DFT results

DFT-r2SCAN run on CaYIr4 in F-43m finished: net magnetic moment = 0.00 μB/atom
DFT-PBEsol run on LiMgGa in Pnma finished: net magnetic moment = 0.00 μB/atom
DFT-r2SCAN run on NaYO₂ in R-3m finished: net magnetic moment = 0.00 μB/atom
DFT-r2SCAN run on Li2CaIn in Fm-3m finished: net magnetic moment = 0.00 μB/atom
r2SCAN+rVV10 run on CuAg3Al8 in P4/mmm finished: net magnetic moment = 0.00 μB/atom
DFT-r2SCAN run on NaSn₂As₃ in P-3m1 finished: net magnetic moment = 0.00 μB/atom
r2SCAN+rVV10 run on NaBN in Pma2 finished: net magnetic moment = 0.00 μB/atom
r2SCAN+rVV10 run on PtZrSe4 in R-3m finished: net magnetic moment = 0.00 μB/atom
DFT-r2SCAN run on Th₂Si(P₂O₇)₃ in P6₃/m finished: net magnetic moment = 0.00 μB/atom
DFT-r2SCAN run on GeS₂ in P4₂/nmc finished: net magnetic moment = 0.00 μB/atom
PBE0 run on AgAlTe₂ in I-42d finished: net magnetic moment = 0.00 μB/atom
DFT-r2SCAN run on WMoBC in Cmcm finished: net magnetic moment = 0.00 μB/atom